crystal & space group & case & method & remark & result \\
\hline
Cu$_2$MgSnS$_4$ (copper magnesium tin sulfide) & No. 6 & (11-1) surface plane & r2SCAN+rVV10 & - & surface formation energy 0.5 J/m² \\
Pt$_5$Ir$_2$Mn$_4$Li & No. 123 & - & DFT (r2SCAN) & - & shear modulus μ 94 GPa; modulus of elasticity in tension 242 GPa \\
Ir$_3$NiFe$_6$(11-20) & No. 160 & - & DFT (r2SCAN) & - & surface formation energy 2.3 J/m² \\
Cu$_5$Se$_3$ & No. 18 & - & r2SCAN+rVV10 & - & magnetic moment 0.0 Bohr magnetons per atom \\
MoMn$_2$O$_6$ & No. 2 & - & r2SCAN+U & - & site magnetic moment (max.) 3.31 μ_B; saturation magnetisation μ_0M_s 0.00 T; E(lowest non-FM order) − E(FM) -28 meV per magnetic atom \\
WCu$_4$Se$_5$ & No. 113 & - & r2SCAN+rVV10 & - & E$_{form}$ -0.3 eV/atom \\
Cu$_3$IrMn$_3$Te & No. 12 & - & DFT (r2SCAN) & - & magnetic moment 0.0 Bohr magnetons per atom \\
CoCu$_2$SiTe$_4$ & No. 121 & - & DFT (r2SCAN) & - & density 5.81 g cm⁻³; energy above the convex hull of competing phases 72 meV atom⁻¹; energy of cohesion 3.38 eV/atom \\
FeSn2 & I4/mcm & (312) surface & DFT (r2SCAN) & - & surface formation energy 0.9 J/m² \\
MoGe$_3$P$_5$ & No. 194 & - & r2SCAN+rVV10 & - & density 4.34 g cm⁻³; energy above the convex hull of competing phases 71 meV atom⁻¹; energy of cohesion 4.15 eV/atom; DOS at E$_F$ 0.03 per eV per atom \\
Ag$_7$Sb & No. 123 & - & r2SCAN+rVV10 & - & average volume per atom 18 Å3/atom \\
SbSe(0001) & No. 164 & - & r2SCAN+D4 & - & surface formation energy 0.1 J/m² \\
NiY$_2$SrO$_5$ & No. 14 & - & PET-OMat, harmonic, on a structure that the potential relaxed and DFT didn't & - & frequency of the softest zone-centre optic mode with a machine-learning interatomic potential (negative when imaginary) 50 1/cm; highest zone-centre mode wavenumber from an ML force field neglecting LO/TO splitting 604 1/cm; lowest phonon frequency at cell-doubling wavevectors from a machine-learning potential (negative if imaginary) 36 1/cm; most negative phonon frequency (MLIP, 0 if no imaginary modes) 0 1/cm; MLIP maximum phonon frequency 622 1/cm; ⟨ω$_{ph}$⟩ (ML potential) 282 1/cm \\
Mn$_3$Ti$_3$Ge$_2$Si & No. 189 & - & DFT (r2SCAN) & - & incompressibility 120 GPa \\
Ni$_9$ZrHf$_2$(10-11) & No. 194 & spin polarization neglected & DFT (r2SCAN) & - & surface formation energy 2.5 J/m² \\
ZrBaP & No. 129 & - & the learned potential PET-MAD, at its own relaxed structure and not DFT's & - & equilibrium volume predicted by a machine-learned interatomic potential 31.51 Å3/atom; formation energy from a machine learning potential at its own optimized geometries -1.084 eV/atom; ML-potential decomposition energy (negative if stable, all structures relaxed with the same potential) 71 meV atom⁻¹ \\
ZnAlSiP3 & Cm & - & LAK & - & magnetic moment 0.0 Bohr magnetons per atom \\
Ga$_3$Mn$_4$Ge(201) & No. 123 & - & DFT (r2SCAN) & - & surface formation energy 1.0 J/m² \\
Zr$_4$C$_3$ & No. 15 & - & DFT (r2SCAN) & - & average volume per atom 15 Å3/atom \\
NaHgSb & P63mc & - & DFT (r2SCAN) & - & shear modulus μ 21 GPa; modulus of elasticity in tension 53 GPa \\
Bi$_3$CrAs & No. 9 & - & r2SCAN+rVV10 & - & density 8.68 g cm⁻³; energy above the convex hull of competing phases 310 meV atom⁻¹; energy of cohesion 2.74 eV/atom; DOS at E$_F$ 0.33 per eV per atom \\
ordered PdSe$_{0.5}$S$_{0.5}$ & No. 139 & - & r2SCAN+rVV10 & - & density 7.27 g cm⁻³; energy above the convex hull of competing phases 132 meV atom⁻¹; energy of cohesion 3.96 eV/atom; DOS at E$_F$ 0.56 per eV per atom \\
SnInAu$_2$ScTh & No. 156 & - & DFT (r2SCAN) & - & incompressibility 91 GPa \\
W$_2$B (ditungsten boride) & No. 140 & (103) surface plane & DFT (PBEsol) & - & E$_{vac}$ − E$_F$ 4.7 eV \\
AlTaFe$_2$(110) & No. 8 & - & DFT (r2SCAN) & - & surface formation energy 2.5 J/m² \\
AlGaMnTe$_4$ & No. 2 & - & r2SCAN+rVV10 & - & magnetic moment 0.0 Bohr magnetons per atom \\
ordered Rb$_{0.75}$Li$_{0.25}$O$_2$ & No. 139 & - & DFT (r2SCAN) & the magnetic order is undecided & magnetic moment 0.3 Bohr magnetons per atom \\
CaPd6TiSe2S6 & R-3 & (01-12) surface & DFT (r2SCAN) & perhaps lowered by a distortion & surface formation energy 0.6 J/m² \\
RuCu$_2$O$_6$ & No. 150 & - & DFT (r2SCAN) & - & magnetic moment 0.1 Bohr magnetons per atom \\
Fe$_4$NbSi$_2$(211) & No. 136 & - & DFT (r2SCAN) & - & E$_{vac}$ − E$_F$ 4.4 eV \\
Fe5B2S & I4/mcm & - & DFT (r2SCAN) & - & shear modulus μ 94 GPa; modulus of elasticity in tension 238 GPa \\
CuMn$_2$P$_3$O$_{12}$ & No. 2 & - & hybrid DFT (HSE06) & - & calculated min. direct gap 2.32 eV; density 3.62 g cm⁻³; energy above the convex hull of competing phases 64 meV atom⁻¹ \\